Simulation summary

TiCrN$_2$ (110) surface (No. 123), 4.2 Å thick layer / r²SCAN / total magnetic moment per atom: 0.70 Bohr magnetons per atom
CoNiAl$_2$, (110) slab, thickness ≈ 10 Å, Cu substituted for the outermost Al / PBEsol / total magnetic moment per atom: 0.15 Bohr magnetons per atom
elpasolite Rb$_2$KCrF$_6$ (110) surface, 6.3 Å thick layer / PBE / total magnetic moment per atom: 0.30 Bohr magnetons per atom
vanadium dioxide, (100) slab, thickness ≈ 11 Å, Se substituted for the outermost O / PBE / total magnetic moment per atom: 0.32 Bohr magnetons per atom
PdNi (P-6m2), (11-20) surface, 5.4 Å film / PBE / total magnetic moment per atom: 0.57 Bohr magnetons per atom
Sr$_2$ZrRuO$_6$ (No. 87) / PBE / total magnetic moment per atom: 0.20 Bohr magnetons per atom
scacchite (manganese chloride) (No. 166), 2D slab, 3L / LDA (VWN)+U (remark: not the ground state) / total magnetic moment per atom: 1.67 Bohr magnetons per atom
Ca2ScRuO6 (R-3, #148) / HSE03 / total magnetic moment per atom: 0.30 Bohr magnetons per atom
NbV3O8 (P2/m) / PBEsol / total magnetic moment per atom: 0.33 Bohr magnetons per atom
CoPd (P-6m2), (11-20) surface, 6.6 Å film / PBEsol / total magnetic moment per atom: 1.10 Bohr magnetons per atom
CoNiSi2 (Pmm2) / PBEsol / total magnetic moment per atom: 0.07 Bohr magnetons per atom
NiAl, (110) film, about 14 Å thick, with Fe for the outermost Al / LDA / total magnetic moment per atom: 0.51 Bohr magnetons per atom
CuNi$_3$ (111) surface (No. 221), 8.1 Å thick layer / PBEsol (remark: doubtful) / total magnetic moment per atom: 0.38 Bohr magnetons per atom
CrNbS$_4$ (No. 8), 2D slab, 2L / PBE / total magnetic moment per atom: 0.14 Bohr magnetons per atom
ThCoAu (No. 194) / r²SCAN / total magnetic moment per atom: 0.35 Bohr magnetons per atom
RuCoGeSi (P21) / LDA / total magnetic moment per atom: 0.16 Bohr magnetons per atom